Calculated properties

At the transition-state theory on rev-vdW-DF2//r2SCAN+rVV10 level, the ligand transfer F* + SiCl4 → Cl* + SiFCl3, which hands Cl to a top Zr atom (originally bonded to 5 F and 3 O; already with 1 Cl in place of as many F) on ZrO₂(1̄11) (monoclinic, fluorinated surface, 18.0 F/nm²) (1.33 nm² supercell) (remark: r2SCAN+rVV10 missed its lab check on barriers; a higher saddle may lie on the way; the products lie above the transition state; the starting surface has a lower form; the surface is metastable, as it has a lower form) shows a log10 of the rate per empty site in s⁻¹ for gas-phase reactant at 1 Torr crossing the barrier at 150 °C of -11.4, a log10 of the rate per empty site in s⁻¹ for gas-phase reactant at 1 Torr crossing the barrier at 250 °C of -9.1, a log10 of the rate per empty site in s⁻¹ for gas-phase reactant at 1 Torr crossing the barrier at 350 °C of -7.6, a base-10 logarithm of the forward rate constant in s⁻¹ at 150 °C, with the adsorbed state as the initial state of -4.1, a base-10 logarithm of the forward rate constant in s⁻¹ at 250 °C, with the adsorbed state as the initial state of -1.2 and a base-10 logarithm of the forward rate constant in s⁻¹ at 350 °C, with the adsorbed state as the initial state of 0.7.
According to DD-RSH-CAM, the Pᵢ defect in tetragonal perovskite BaTiO₃ (remark: the perfect host is probably unstable at 0 K; a lower state may be missing; this method missed its lab check) has a (-/3+) CTL below the CBM of 0.35 eV.
According to rev-vdW-DF2, the reaction Ir(MeCp)(chd)* → Ir(cyclo[C(CH2)CHCHCHCH])(chd)* + H* on Ir(211) precovered with 1.6 (MeCp) per nm² (1.82 nm² cell, chd: 1,3-cyclohexadiene) (remark: this method missed its lab check on clean surfaces' barriers; an adsorbate's ring lies on the surface, and has nearly left its metal) has an activation energy from the adsorbed reactant of 0.94 eV.
At the ωB97M-V//r2SCAN+rVV10 level, HBr on GaN(0001) where there are three Cl to every four outermost Ga atoms (molecular adsorption, coverage 0.95 nm⁻²) (remark: not checked against measurements; the slab has an unscreened polarization field) shows an adsorbate binding energy E_b (more negative = stronger binding) of -0.20 eV.
According to RPBE-D3//r2SCAN+rVV10, AsH3 adsorbed on bare β-Si3N4(0001) (coverage 0.67 per nm², reacted: split into AsH (on N and Si), H (on Si) and H (on N), 2 As-H bonds opened) (remark: not checked against measurements; the surface is metastable, as it has a lower form; other products may be lower) has a reactive adsorption energy from the gas (negative if exothermic) of -3.30 eV.
At the r2SCAN+rVV10 level, N adatom on clean Cu(110) (0.93/nm² coverage) shows a surface distortion energy of 0.46 eV, an adsorbate-surface interaction energy E_int at the adsorbed geometry of -4.53 eV, an E_ads,nl (nonlocal dispersion part of the adsorption energy) of -0.11 eV, a zero-point energy change upon adsorption (ΔZPE) of 0.07 eV and a maximum harmonic frequency of the adsorbate of 476 cm-1.
At the r2SCAN+rVV10 level, a vacuum-separated Hf₀.₅Zr₀.₅O₂ (001) slab containing 6 cation planes and constructed from the non-centrosymmetric orthorhombic structure (space group Pca2_1) (polar axis c, Hf and Zr in alternate planes, 1×2 cell, with 2 × (OH⁻ added on the positive face and H⁺ added on the negative face), doped with 1 N for O and 1 F for O per 53 Å² cell, dopants in the outermost cation layer at the polarization's negative face) (remark: not checked against measurements; sensitive to the arrangement of H; the k-mesh can miss a band edge) shows an IP of the P+ surface of 6.88 eV, an ionisation potential at the negatively polarised face of 6.76 eV, an EA of the positively polarized surface of 2.67 eV, an electron affinity (negative polarization face) of 2.55 eV and a calculated E_g (counting any surface states) of 4.21 eV.
At the r2SCAN level, an O atom (bonded to 2 In and 2 Zn; 3.63 Å from the defect) at an O vacancy holding one H (charge +1; as H on metal; the missing O was bonded to 3 In and 1 Zn; nearest metals In at 2.0 Å, In at 2.3 Å, Zn at 2.6 Å, In at 2.7 Å and In at 3.6 Å) in amorphous In-Zn oxide (In:Zn = 1:3) (remark: not checked against measurements; a learned potential made the glass; without the cell's charged background, about 0.2 eV higher per unit of positive charge; with the core hole its sign may differ) shows an initial-state O 1s core-level binding energy shift relative to the O average in the defect-free film of 0.29 eV and an O 1s binding energy shift in the initial-state approximation, relative to the same atom without the defect of 0.11 eV.
According to transition-state theory on ωB97M-V//r2SCAN+rVV10, the reaction Al(CH3)3(g) → Al(CH3)2* + CH3* (dissociative adsorption) at two atoms of one trimer (bare As and bare As) on bare InAs(111)B-(2×2) (1.92 nm² supercell) (remark: r2SCAN+rVV10 missed its lab check on barriers) has a base-10 logarithm of the per-site rate (s⁻¹, per free site) of barrier crossing from the gas at 1 Torr and 400 °C of -5.8, a base-10 logarithm of the per-site rate (s⁻¹, per free site) of barrier crossing from the gas at 1 Torr and 550 °C of -4.7, a base-10 logarithm of the per-site rate (s⁻¹, per free site) of barrier crossing from the gas at 1 Torr and 700 °C of -3.9, a base-10 logarithm of the rate constant (s⁻¹) at 400 °C, with the adsorbed state as the initial state of 1.4, a base-10 logarithm of the rate constant (s⁻¹) at 550 °C, with the adsorbed state as the initial state of 3.4 and a base-10 logarithm of the rate constant (s⁻¹) at 700 °C, with the adsorbed state as the initial state of 4.8.
According to r2SCAN+rVV10, a free-standing fluorite-type CeO₂ (Fm-3m) nanosheet with (111) faces and 5 cation layers (O adatoms bound as peroxide, 2 per 51 Å² on each surface) (remark: not checked against measurements; the k-mesh can miss a band edge) has an ionization energy averaged over both surfaces of 6.83 eV, an electron affinity E_vac − E_C (avg. of both sides) of 5.32 eV and a calculated E_g (counting any surface states) of 1.51 eV.
According to r2SCAN+rVV10, the reaction H2Se(g) → SeH* + H* (dissociative adsorption) at neighbouring atoms of two dimers in one row (bare Si and bare Si) on Si(001)-(2×1) with all other surface sites capped by H (2.36 nm² supercell) has a zero-point correction to E_ads before reaction of 0.07 eV and a ΔE_ZPE of the product state, referenced to the separated reactants of 0.08 eV.
At the r2SCAN+rVV10 level, the reaction Al-O + H2 → Al-H + H-O of one molecule with one Al-O bond in HfAl₂O₅ glass (local geometry of one bond selected for a low transition state: length 1.8 Å, Al–O–Al angles involving it 120° and 131°, 4 O nearest neighbours at the attacked Al, 3 Al at the leaving O) (remark: barely checked against measurements; a learned potential made the glass; other bonds change too; probably about 0.2 eV too low, to judge by coupled cluster on molecules; the search is unsure in glasses with a metal; includes a lasting rearrangement of the glass) shows a TS energy (relative to the isolated molecule and bare glass) of 0.72 eV.
At the TASK on r2SCAN geometries level, InGaZnO₄ (space group R3m) with 4% Hf substitution on the Zn sublattice (4.9×10²⁰ cm⁻³) (gallium and zinc occupying different crystal layers, neutral dopant superlattice, r2SCAN cell parameters of the undoped host, SOC excluded) (remark: the same calculation in HSE06 missed its lab check) shows a calculated Δ(E_C − E_V) of the pristine host with the same density n of jellium-compensated electrons of -0.027 eV, an optical band gap widening (undoped host, same electron concentration, jellium background) of 1.041 eV, an optical mass m_opt with the donors replaced by host atoms and jellium at the same free-electron count of 0.417 m0 and an unscreened ħω_p (undoped host, same electron count, jellium background) of 1.80 eV.
According to r2SCAN+rVV10, the band of the scissor of SH2 bonded to Zn (3 modes per cell) at the reacting site before the step S-H* + MoO2Cl2 → S-MoO2Cl* + HCl on zinc-blende ZnS(110) with 1 ML of H₂S (one per surface Zn), one-third dissociated into SH and H (1.2 nm² surface cell) has an intensity-weighted average harmonic wavenumber of 1150 cm-1 and a harmonic frequency ω of the deuterated analog (D for H) of 826 cm-1.
According to optB88-vdW//rev-vdW-DF2, SiH3SiH2SiH2 adsorbed on Si-terminated C54-TiSi2(111) precovered with 3.7 N(CH3)2 per nm² (1.36 nm² cell) (remark: the same calculation in rev-vdW-DF2 missed its lab check on clean surfaces; the layer rearranges into a higher form than its reference, and a lower one may exist; an adsorbed state may be short-lived) has an energy of formation from SiH₄(g) and H₂(g) of -0.05 eV and an adsorption energy difference from the bare surface (positive if weaker) of 0.55 eV.
At the r2SCAN+rVV10 level, one H2O molecule on free-standing graphene with a four-atom hole (one C and its three neighbours) (at the transition state for passing through) shows a highest harmonic normal-mode frequency of the guest with all host atoms fixed of 3935 cm-1, a harmonic wavenumber ν̃ of the 2nd highest guest mode (rigid membrane) of 3811 cm-1, a fixed-sheet ν̃_harm of the 3rd highest guest mode of 1610 cm-1, a harmonic vibrational wavenumber ν̃ of the guest, 4th highest mode, host atoms frozen of 514 cm-1, a harmonic vibrational wavenumber ν̃ of the guest, 5th highest mode, host atoms frozen of 477 cm-1 and a harmonic vibrational wavenumber ν̃ of the guest, 6th highest mode, host atoms frozen of 431 cm-1.